DFT results

| compound | space group | method | result |
|---|---|---|---|
| hexagonal Cu2ZrIn | P63/mmc, #194 | r²SCAN | number of electrons in occupied 3d states per Cu atom 9.7; band center ε_3d − E_F of occupied Cu states -3.48 eV; number of electrons in occupied 4d states per Zr atom 3.2; band center ε_4d − E_F of occupied Zr states -2.25 eV; number of electrons in occupied 5s states per In atom 1.2; band center ε_5s − E_F of occupied In states -6.46 eV |
| LaNi2Ga4 | Pnma | r²SCAN | volume 16.9 Å³ per atom |
| orthorhombic Mn2SnSe4 | Pnma, #62 | r²SCAN+rVV10 shifted to the HSE06 gap | RI at 589 nm (along a) 3.12; refractive index along the b axis at 589 nm 3.09; refractive index along the c axis at 589 nm 3.42 |
| tetragonal Ca4AsP2 | I-42d, #122 | r²SCAN | CIE 1976 lightness 52; color coordinate a* -1; CIE 1976 b* coordinate -19; C* 19 |
| monoclinic C6H16BrN | P21, #4 | r²SCAN+rVV10 | first-order pressure coefficient of the electronic gap 283 meV/GPa; theoretical hydrostatic deformation potential of the gap (dE_g/dlnV) -3.17 eV; theoretical volume deformation potential of the minimum direct band gap -3.48 eV; K 11.2 GPa |
| orthorhombic BaLa3Mg4 | Pmmm, #47 | r²SCAN | real part of the relative permittivity at 633 nm -5.6; absorptive part ε_2 of the complex permittivity for 633 nm light 15 |
| rhombohedral SrRuGa2 | R-3m, #166 | r²SCAN | modulus of rigidity 34.2 GPa; Young's modulus (Y) 89.1 GPa; transverse contraction ratio 0.30; volumetric mass density 6.21 g cm⁻³; K 70.8 GPa; elastic anisotropy index Aᵁ 2.7 |
| orthorhombic CuAl | Pmma, #51 | r²SCAN | real part of the relative permittivity at 633 nm -5.3; absorptive part ε_2 of the complex permittivity for 633 nm light 46 |